crystal & space group & method & remark & mean bond length between the Mn site and its 4 nearest neighbours [Å] \\
\hline
SnMn2SeS2 & C2/m & PBEsol & not the ground state & 2.322 \\
Mn2Hf3Si4 & C2/m & r2SCAN & - & 2.270 \\